Calculated properties

| Compound | Symmetry | System | Functional | Result |
|---|---|---|---|---|
| TiPtSi2 | Pmc21 | - | DFT-PBE | volume 15.3 Å³ per atom |
| rock-salt lithium hydride | - | (110) surface, 11.4 Å film | DFT-PBE | distance between the film's outermost nuclei 9.842 Å; shortest distance between two atoms 1.877 Å |